- CoRh2Mo3 (No. 187), under 8 GPa: GGA-PBEsol density of states within about 0.2 eV of the Fermi level 0.927 states/eV per atom, spin polarisation near the Fermi level -8.93 %, largest spin moment on one atom 0.400 μB